Simulation summary

PBEsol gives CuKCsBrCl6 [I-4m2, No. 119] (remark: doubtful: the cell and its end members may not have kept one structure) a ΔE_mix vs. I4/mmm Cs2CuBrCl6 and I4/mmm K2CuBrCl6 of 1.171 meV atom⁻¹.